Calculated properties

Q: What does r2SCAN meta-GGA give for H interstitial in amorphous In-Al-Zn-O (In:Al:Zn = 3:1:2) (154-atom sample no. 1, Fermi level at the conduction band minimum, against ½H2) (remark: a learned potential made the glass; the activation energy is too high, to judge by measurements on In-Ga-Zn oxides)?
A: The lowest formation energy plus long-range migration barrier (charge +1) is 0.13 eV.

Task: estimate the r2SCAN on HSE06 geometries result for Os on C's site in C [Fd-3m] (charge -1, spin 1/2, about C3v symmetry, nucleus: C with 4 C at 1.50 to 1.56 Å and 1 Os at 2.49 Å, 2.49 Å from the atom with the most spin, mean of 3 alike).
Answer: net spin on the atom (in its Voronoi cell) 0.011 electrons

Task: estimate the PBEsol on HSE06 geometries result for the strontium–silicon complex (SrLa–SiLa) in hexagonal lanthanum oxide (charge +1, spin 1/2, about C1 symmetry, nucleus: La with 7 O at 2.34 to 2.77 Å, 2.77 Å from the atom with the most spin) (remark: a lower, rearranged state exists).
Answer: net spin on the atom (in its Voronoi cell) -0.005 electrons

Q: What does r2SCAN with HSE06 band edges give for Si on O's site in α-Ga2O3 [R-3c] (with the pure elements as reservoirs) (remark: an unsure finite-size correction; not checked against measurements)?
A: The most stable charge with Fermi level in mid gap is 4 e.

Q: What does HSE06 ΔSCF on r2SCAN+rVV10 geometries give for a surface Si atom (bonded to H and 3 N; 0.5 Å above the adsorbate-free surface's top heavy atom) beside reacted SiH4 (split into SiH3 (on N) and H (on Si)) on pristine (10-10) facet of β-phase Si3N4 (coverage 0.76 per nm²) (remark: its lab check passed, but had no case like this; other products may be lower)?
A: The core-level Si 2p3/2 binding energy (from the vacuum level of the adsorbate-free surface, calibrated to one measured line) is 107.40 eV and the core-level Si 2p3/2 binding-energy shift (relative to the substrate's own line) is -0.03 eV.

Q: What does r2SCAN meta-GGA give for an In atom (bonded to 6 O; 3.18 Å from the defect) at interstitial H (charge +1; as a hydroxyl; nearest metals In at 2.3 Å, Ga at 2.4 Å, Ga at 2.7 Å, In at 3.0 Å and In at 3.2 Å) in amorphous In-Ga oxide (In:Ga = 2:1) (remark: such values missed their lab check, which had only other elements; a learned potential made the glass)?
A: The quadrupole coupling C_Q of ¹¹⁵In is 213 MHz and the field-gradient asymmetry η is 0.75.

Q: What does r2SCAN+rVV10//rev-vdW-DF2 give for Al(N(CH3)3) adsorbed on Al/Ru-terminated RuAl(110) (remark: the same calculation in rev-vdW-DF2 missed its lab check; the slab's lower magnetic state isn't used)?
A: The formation energy (against Al(s), CH4(g), NH3(g) and H2(g)) is 0.62 eV.

Q: What does B3LYP-D4/C-PCM with no outer waters give for [Al(C6H4O2)3]³⁻(aq) (octahedral, singlet, ligand bound by 6 phenolic O; ligand, in any protonation state: catecholate)?
A: The zero-point energy is 685.9 kJ/mol and the coordination number of Al is 6.